Calculated properties

crystal; system; theory; remark; result
amorphous In-Ga oxide (In:Ga = 1:5); "O atom (neighbours Ga at 1.88 Å (which has 4 O), Ga at 1.93 Å (5 O), Ga at 1.95 Å (5 O); 2.73 Å from the defect) at an O vacancy holding two H (charge 0; as two H on metals; the missing O was bonded to 1 In and 2 Ga; nearest metals Ga at 1.6 Å, Ga at 2.1 Å, In at 2.4 Å, Ga at 3.2 Å and Ga at 3.6 Å)"; r2SCAN ΔSCF; "not checked against measurements; a learned potential made the glass"; ΔBE(O 1s) relative to the O mean in the defect-free film -0.68 eV
bare TiO2 rutile (110) surface; "O atom (in C5HF6O2; bonded to C, and to Ti of the surface; one of 2 alike) of reacted hexafluoroacetylacetone (enol) (split into C5HF6O2 (on Ti) and H (on O)), adsorption density 0.87 nm⁻²"; HSE06 ΔSCF on r2SCAN+rVV10 geometries; "not checked against measurements; other products may be lower"; O 1s XPS binding-energy shift relative to O bonded to C in gaseous 1,1,1,5,5,5-hexafluoro-2,4-pentanedione -1.13 eV
amorphous In-Ga-Zn oxide (In:Ga:Zn = 1:2:1); "O atom (neighbours Ga at 1.93 Å (which has 4 O), Ga at 1.93 Å (4 O), Zn at 1.99 Å (4 O), Zn at 2.20 Å (4 O); 2.36 Å from the defect) at an O vacancy (charge +2; the missing O was bonded to 1 In, 2 Ga and 1 Zn; nearest metals In at 2.2 Å, Ga at 2.3 Å, Ga at 2.3 Å, Zn at 2.4 Å and Ga at 3.2 Å)"; r2SCAN ΔSCF; "not checked against measurements; a learned potential made the glass; includes a lasting rearrangement of the glass; without the cell's charged background, about 0.2 eV higher per unit of positive charge"; ΔBE(O 1s) relative to the O mean in the defect-free film 1.44 eV
TMS-functionalized α-cristobalite SiO2(101) with 2.4 O-TMS and 2.4 OH per nm²; "O atom (in a molecule with no bond to the surface; bonded to C and Si; one of 4 alike) of intact adsorbed Si(OEt)4, adsorption density 0.61 nm⁻²"; r2SCAN ΔSCF on r2SCAN+rVV10 geometries; "not checked against measurements; one of several forms of this termination"; "O 1s BE shift from O bonded to C and Si in TEOS vapor -0.32 eV; initial-state part of the O 1s shift (relative to O bonded to C and Si in gaseous Si(OEt)4) 0.33 eV; final-state (screening) part of the O 1s shift (relative to O bonded to C and Si in gaseous Si(OEt)4) -0.65 eV"
amorphous HfO2 on monolayer WS2; "O atom (bonded to 3 Hf at 2.02 to 2.13 Å; 1.8 Å from the defect's centre; 3.3 Å into the amorphous HfO2 from the interface) at an O vacancy (charge +2; 4.2 Å into the amorphous HfO2 from the interface) in a stack"; r2SCAN ΔSCF on HSE06+D3(BJ) geometries; "atoms' shifts narrowly missed their lab check; one small model of the interface"; O 1s core-level shift with respect to the mean binding energy in the interior of a-HfO2 without the defect 0.92 eV
hydroxylated monoclinic HfO2(-111), with 2.3 terminal OH and 2.3 bridging OH per nm²; "O atom (in H3OSi; bonded to H and Si, and to Hf of the surface) of the adsorbed product of the step O-SiH2(NEt2)* + H2O → O-SiH2(OH)* + HNEt2 (earlier: SiH2(NEt2)2 binds at O-H and loses NEt2 as HNEt2), coverage 0.76 per nm²"; HSE06 ΔSCF on r2SCAN+rVV10 geometries; "not checked against measurements; the product may have lower forms"; oxygen 1s core-electron binding energy shift (ΔCEBE) from O bonded to 2 H in gaseous H2O -2.15 eV
amorphous In-Ga-O with In:Ga = 2:1; O atom (neighbours In at 2.07 Å (which has 5 O), In at 2.07 Å (5 O), In at 2.09 Å (6 O)), melt-quench model no. 6, without defects; HSE06 ΔSCF on r2SCAN geometries; "not checked against measurements; a learned potential made the glass"; ΔBE(O 1s) relative to the O mean in the defect-free film -0.43 eV
monoclinic HfO2(010) between Pt(111) electrodes; "O atom (bonded to 3 Hf at 2.03 to 2.16 Å; 0.5 Å from the defect's centre; 3.7 Å into the monoclinic HfO2(010) from the electrode's outer plane) at an O vacancy (4.1 Å into the monoclinic HfO2(010) from the electrode's outer plane) in a stack"; LAK ΔSCF on r2SCAN geometries; "atoms' shifts narrowly missed their lab check; one small model of the interface; atoms move off their sites; the defect has rebonded away from its first site"; O 1s core-level shift relative to the same atom in the defect-free structure 0.87 eV
amorphous In-Ga-O with In:Ga = 1:1; O atom (neighbours Ga at 1.89 Å (which has 5 O), Ga at 2.00 Å (5 O), In at 2.18 Å (7 O), In at 2.29 Å (6 O)), melt-quench model no. 8, without defects; LAK ΔSCF on r2SCAN geometries; "not checked against measurements; a learned potential made the glass"; ΔBE(O 1s) relative to the O mean in the defect-free film -0.14 eV
amorphous In-Zn-O with In:Zn = 2:1; "O atom (neighbours In at 2.21 Å (which has 5 O), In at 2.29 Å (5 O), In at 2.31 Å (5 O), In at 2.39 Å (5 O); 1.84 Å from the defect) at an O vacancy (charge +2; the missing O was bonded to 4 In and 1 Zn; nearest metals In at 2.3 Å, In at 2.3 Å, Zn at 2.4 Å, In at 2.4 Å and In at 2.5 Å)"; r2SCAN ΔSCF; "not checked against measurements; a learned potential made the glass; without the cell's charged background, about 0.2 eV higher per unit of positive charge"; ΔBE(O 1s) relative to the O mean in the defect-free film 0.47 eV
amorphous Al2O3/amorphous InGaZnO4 heterostructure; "O atom (bonded to 2 Ga at 1.88 to 1.89 Å and 1 Zn at 1.94 Å; 3.2 Å from the defect's centre; 1.1 Å into the amorphous InGaZnO4 from the interface) at an O vacancy with added S (charge 0; 0.3 Å into the amorphous Al2O3 from the interface) in a stack"; HSE06 ΔSCF; "atoms' shifts narrowly missed their lab check; one small model of the interface; includes a wider rearrangement of the stack"; O 1s core-level shift relative to the same atom in the defect-free structure -0.26 eV
amorphous phase of InGaZnO4 (3 K/ps quench); "O atom (neighbours Ga at 1.96 Å (which has 4 O), In at 2.09 Å (5 O), In at 2.17 Å (5 O), Zn at 2.25 Å (5 O); 1.8 Å from the defect) at an O vacancy (charge +2; the missing O was bonded to 2 In and 1 Ga; nearest metals In at 2.0 Å, Ga at 2.1 Å, Ga at 2.5 Å, In at 2.7 Å and Ga at 3.3 Å)"; r2SCAN ΔSCF; "not checked against measurements; a learned potential made the glass; without the cell's charged background, about 0.2 eV higher per unit of positive charge"; ΔBE(O 1s) relative to the O mean in the defect-free film 0.43 eV